Calculated properties

crystal & symmetry & case & theory & remark & result \\
\hline
HfSiO4 (hafnium orthosilicate) & No. 141 & Va_O–N_O complex, charge 0, spin 1/2, about Cs symmetry, nucleus: Hf with 1 N at 2.11 Å and 7 O at 2.12 to 2.33 Å, 3.54 Å from the atom with the most spin & DD-PBE0 on HSE06 geometries & this charge is never the stable one & Voronoi atomic spin population ρ 0.021 electrons \\
gaseous MoCl(NMe2)⁻ & - & sextet, anion of: chloro(dimethylamido)molybdenum & B2GP-PLYP-D3(BJ)//ωB97X-D3(BJ) & a ground state's spin is unsure & relative electronic energy of the quartet state (sextet = 0) 0.10 eV \\
SiOCH model surface of methylated a-SiO2 (2.8 Si-CH3/nm², 1.4 OH/nm²) & - & reaction O-H* + Ru(dmbd)(CO)3 → O-Ru(CO)3(dmbd·H)* (Ru(dmbd)(CO)3 = tricarbonyl(2,3-dimethylbutadiene)ruthenium) at a full inhibitor layer of bis(dimethylamino)dimethylsilane (bound by SiMe2(NMe2)2 + H* → SiC4H12N* + C2H7N; 0.7 per nm²), 1.45 nm² periodic slab, gas held at 10 Pa & transition-state theory on optB88-vdW//r2SCAN+rVV10 & not checked against measurements; one patch of a glass that a learned potential made; the slab may have a lower form; with estimated vibrations & log10 of the forward rate constant from the adsorbed state (s⁻¹) at 250 °C -18.3 \\
amorphous MoO3 with 4.1 OH per nm² (a model of molybdenum's native oxide) & - & reaction C4H9S* → C4H8 + SH* at a full inhibitor layer of butanethiol (bound by BuSH + OH* → C4H9S* + H2O; 4.1 per nm²), 1.46 nm² cell & transition-state theory on rev-vdW-DF2//r2SCAN+rVV10 & r2SCAN+rVV10 missed its lab check on layers' densities and losses; its electronic state is in doubt; may be too low, as electrons probably enter the slab's coarsely sampled conduction band; one patch of a glass that a learned potential made & forward Arrhenius activation energy at 250 °C 1.90 eV; log10 of the first-order rate constant of the forward reaction in s⁻¹ at 250 °C -4.7; log10 of the reverse rate constant in s⁻¹ at 250 °C 1.7 \\
diffusion of the Al interstitial or interstitialcy in bulk diamond-cubic Si & - & charge +1 & DD-PBE0 & not checked against measurements; no finite-size charge correction; not relaxed in its magnetic state & barrier to migration 1.20 eV \\
the aqueous cleavage of the Si-H bond of SiH3-H by HF & - & 3 further explicit waters, etchant at 1 mol/L, associative path & LC-ωPBE-D3(BJ)/SMD//B3LYP-D4 & this method missed its lab check; the change with temperature is unreliable & log₁₀(k_TST/s⁻¹) per bond (80 °C, [etchant] = 1 M) -0.6 \\
gas-phase reaction SnH3F → SnH2 + HF & - & - & transition-state theory on ωB97M-V//PBE0-D3(BJ) & not checked against measurements & log10 of the high-pressure-limit rate constant in s⁻¹ at 200 °C -10.0; log10 of the high-pressure-limit rate constant in s⁻¹ at 300 °C -5.8; log10 of the high-pressure-limit rate constant in s⁻¹ at 400 °C -2.9 \\
freestanding (011)-oriented HfO2 thin film 8 cation layers thick, cut from the ferroelectric orthorhombic Pca2_1 phase & - & 1 by 2 cell, polar axis c, positive face takes up 1 OH⁻ and negative face an equal number of H⁺ per 74 Å² cell & PBEsol on r2SCAN+rVV10 geometries & not checked against measurements; includes the effect of the field from its faces' net charge & slab energy in excess of the bulk crystal and free H2O at 0 K, divided by the total area of both surfaces 1.429 J/m2; total energy referenced to the bulk monoclinic (P21/c) crystal and isolated H2O molecules at T = 0 K 474.2 meV per cation \\